Calculated properties

crystal; symmetry; case; method; result
trigonal Ga₃InSTe₃; P3m1; +2% (0001) biaxial strain; rVV10; "energy relative to the unstrained cell 5.497 meV/atom; mean in-plane stress, positive in tension 1.398 GPa"
Al2PAs; P-4m2; -1.2% uniaxial strain along [001]; DFT (r2SCAN); "energy relative to the unstrained cell 0.847 meV/atom; uniaxial stress, positive in tension -1.023 GPa"
tetragonal F₄RbY; P4/mmm; -; CAM-B3LYP; calculated band gap 11.3 eV
cubic Au₃NbTe₄; P4̄3m; -; DFT (r2SCAN); hole mass (harmonic mean over directions) 0.305 m_e